| Crystal | System | Theory | Remark | Shortest bond length Al-Ru [Å] | Longest bond length Al-Ru [Å] | Shortest bond length Al-Al [Å] | Longest bond length Al-Al [Å] | Bond length Al-Pt (to the adsorbate) [Å] |
|---|---|---|---|---|---|---|---|---|
| clean RuAl(110) | surface Al atom (bonded to 6 Ru and 4 Al, and to Pt of the adsorbate; 0.2 Å below the adsorbate-free surface's top heavy atom; one of 2 alike) beside intact adsorbed Pt(MeCp)Me3, coverage 1.00 per nm² | r2SCAN+rVV10 | partly dissociated, with a bond stretched by over 18%; at best metastable, as a reacted form is lower | 2.44 | 2.71 | 2.84 | 2.99 | 2.36 |